Simulation summary

## (10$\bar{1}$0) 2H-silicon carbide surface (No. 186), 16.1-Å-thick slab passivated with hydrogen
DFT-PBEsol results
theoretical E$_g$^dir: 2.757 eV
experiment: bulk SiC (cubic, F-43m): smallest direct gap 6.0 eV (300 K)

## MgSiAs$_2$ (magnesium silicon arsenide), (11$\bar{2}$0) thin film, thickness ≈ 10 Å, indices referred to the ordered cell
DFT-PBEsol results
unit cell dimension a: 6.835 angstrom
lattice constant b: 6.963 angstrom
mean NN distance: 2.364 angstrom
distance between the outermost atomic planes: 9.137 angstrom

## CaMg$_2$As$_2$ (No. 164)
PBE0@PBE results
theoretical width of the largest electronic gap close to E$_F$: 2.639 eV
theoretical highest occupied to lowest unoccupied eigenvalue gap: 2.639 eV

## CrMoO$_6$ (No. 6)
PET-OMAD-S+D3(BJ) (machine-learned potential) results
atomic volume: 14.2 Å³/atom

## (100) NaCuSe surface (No. 129), film thickness 8.1 Å
DFT-PBEsol results
ionization potential (IP): 3.40 eV

## NbOI$_2$ (niobium oxide diiodide) (No. 1), neutral vacancy on the niobium sublattice ($\mathrm{V_{Nb}}$), calculated in a cell of 32 atoms
DFT (LDA) results
remark: doubtful
total magnetization of the cell: 0.001 μB
maximum site-projected spin moment: 0.001 μB

## InAl4P3As2 (Imm2), (100) surface, 6.0 Å film
DFT (LDA) results
EA: 5.19 eV

## (11$\bar{2}$0) ordered In$_{0.6}$Al$_{0.4}$P$_{0.4}$As$_{0.6}$ surface (No. 160), film thickness 8.3 Å
DFT-r2SCAN results
theoretical energy band gap: 1.63 eV